Simulation summary

Crystal; Symmetry; Case; Method; Magnetic moment [Bohr magnetons per atom]
rhombohedral InVO3 (indium vanadium oxide); R3c, #161; -; DFT (LDA); 0.39
HfVS4; C2/m; -; r²SCAN+D3(BJ); 0.17
Ni (nickel); -; (111) surface, 8.0 Å thick; DFT-PBE; 0.67
CoNi2 intermetallic; -; thin film exposing the (0001) face, around 12 Å thick, {111} surface in the parent cubic setting, substitutional Pt on the outermost Ni sites; optB88-vdW; 0.87